Simulation summary

When one Ne atom in MgAl2O4 with an amorphous structure (at one cell's bottleneck, in a ring of 2 Al, 2 Mg and 4 O atoms, centred 1.2 Å from the nearest atom of the undisturbed glass, closest contact Ne to Mg 1.93 Å) is calculated with r²SCAN on r²SCAN+rVV10 geometries (remark: not checked against measurements; a learned potential made the glass; bonds of the glass change), the permeation barrier (highest point on the lowest-barrier path through the glass, relative to the free gas) is 2.53 eV and the migration energy E_m (deepest site to the peak of the lowest-barrier path across the glass) is 2.13 eV.